Calculated properties

RuCp2 adsorbed on Si(100)-(2×1), with one Cl on each dimer atom, adsorbed without dissociation, 0.85/nm² by CCSD(T)-corrected RPA+rSE//r²SCAN+rVV10 (remark: not checked against measurements) -> energy of adsorption, negative when adsorption is favorable -0.57 eV
H2S adsorbed on an amorphous Al2O3 surface carrying 7.2 F per nm², adsorbed without dissociation, 0.90/nm² by RPA@PBEsol//r²SCAN+rVV10 (remark: not checked against measurements; one small patch, and a learned potential made the glass; the surface is metastable, as it has a lower form; a bond of the surface opens) -> energy of adsorption, negative when adsorption is favorable -0.75 eV